Calculated properties

We ran PBE on trigonal Cu2CdSiO4 (space group #164) and found that its ΔEf is -0.8 eV/atom. We ran rev-vdW-DF2 on rhombohedral Ge2BiSbTe5 (space group #160) and found that its ΔEf is -0.1 eV/atom. We ran PBE+U on trigonal LiPdCrF6 (space group #163) and found that its ΔEf is -2.5 eV/atom. When orthorhombic Na2PbPBr (space group #65) is calculated with PW91 (remark: doubtful: it includes the strain energy of another functional's geometry), the ΔEf is -0.5 eV/atom. When YAlO3 (space group I4/mcm) is calculated with PBEsol, the ΔEf is -3.4 eV/atom. When YAlO3 (perovskite, Pnma) is measured, the formation enthalpy is -1813.4 kJ/mol, or -3.7589 eV/atom (298 K). We ran PBE+U on tetragonal K3MgNi2F9 (space group #123) and found that its ΔEf is -3.0 eV/atom. When trigonal Al3N2P (space group #156) is calculated with SevenNet-l3i5 (machine-learned potential), the ΔEf is -0.9 eV/atom. We ran PET-OMAD-S (machine-learned potential) on Hf3ZrN4 (space group C2/m) (C2/m order with 46% unlike pairs) and found that its ΔEf is -1.9 eV/atom. When In2GaN3 (space group P3m1) is calculated with AM05 (remark: doubtful: it includes the strain energy of another functional's geometry), the ΔEf is -0.2 eV/atom. We ran PBE+U on CsAgMnO3 (space group Cmcm) and found that its ΔEf is -1.3 eV/atom. When tetragonal SnGeP2 (space group #122) is calculated with PET-OMAD-S (machine-learned potential), the ΔEf is 0.1 eV/atom. We ran SevenNet-l3i5 (machine-learned potential) on TlCuI3 (space group P63/mmc) and found that its ΔEf is -0.4 eV/atom. When orthorhombic PbBe4SSe4 (space group #44) is calculated with PBEsol, the ΔEf is -0.6 eV/atom. We ran PBE on BaSrHfTiO6 (space group Pmm2) and found that its ΔEf is -3.2 eV/atom. We ran rev-vdW-DF2 on a sheet of SnBi2Se4 and found that its ΔEf is -0.3 eV/atom. We ran PBE on hexagonal BaBe3O4 (space group #190) and found that its ΔEf is -2.7 eV/atom.